Calculations on the monoclinic lead oxymolybdate (11-1) surface [C2/m] with r²SCAN+rVV10 yield a surface energy per unit area of 0.41 J m⁻². With r2SCAN, we obtain for Ca2LaRuO6 [Pc] a density of 5.22 g/cm3, a formation energy with respect to competing phases of -18 meV/atom and an atomization energy per atom of 5.86 eV/atom. With HSE06, we obtain for tetragonal lead tungsten oxide an electron complexity factor (HSE06) of 6.3, a smallest principal electron effective mass (HSE06) of 0.80 m₀, a HSE06 conduction-band effective mass in the heavy-mass direction of 9.14 m₀, a minimum same-k energy spacing from the lowest conduction band to the next near the conduction band minimum in HSE06 of 0.35 eV, an assured N<sub>v</sub>*K* for electrons (HSE06) of 6.3 and an assured m*<sub>DOS</sub>,e (HSE06) of 3.96 m₀. Calculations on the (21-30) face of hexagonal CaCu<sub>5</sub> intermetallic [P6/mmm] with r2SCAN yield a surface energy per unit area of 1.38 J m⁻².